DFT results

With HSE06 + spin-orbit coupling, we obtain for n-type conduction in RbGeBr₃ (rubidium germanium bromide) (No. 33) a maximum PF/τ at 300 K of 15 ×10¹⁰ W/(m K² s), a maximum PF/τ at 600 K of 46 ×10¹⁰ W/(m K² s) and a maximum PF/τ at 900 K of 77 ×10¹⁰ W/(m K² s). Calculations on holes in Mg2ZnMoO6 (R3) with r2SCAN + spin-orbit coupling yield a maximum PF/τ at 300 K of 20 ×10¹⁰ W/(m K² s), a maximum PF/τ at 600 K of 40 ×10¹⁰ W/(m K² s) and a maximum PF/τ at 900 K of 49 ×10¹⁰ W/(m K² s). Calculations on valence-band holes in ZrS₂ (zirconium disulfide) (No. 166) with r2SCAN + spin-orbit coupling (remark: The undoped crystal's own electrons and holes change the coefficient by 10 μV/K or more up to 10¹⁸ per cm³ at 900 K, and the second set's often at heavier doping and lower temperature too. Those values hang on the gap, and on giving electrons and holes the same relaxation time. r2SCAN usually makes a gap too narrow. HSE06 gives these bands a gap of 1.58 eV) yield a maximum PF/τ at 300 K of 14 ×10¹⁰ W/(m K² s), a maximum PF/τ at 600 K of 33 ×10¹⁰ W/(m K² s) and a maximum PF/τ at 900 K of 61 ×10¹⁰ W/(m K² s). Calculations on n-type conduction in IrSSn (No. 14) with HSE06 + spin-orbit coupling yield a maximum PF/τ at 300 K of 9.1 ×10¹⁰ W/(m K² s), a maximum PF/τ at 600 K of 26 ×10¹⁰ W/(m K² s) and a maximum PF/τ at 900 K of 46 ×10¹⁰ W/(m K² s).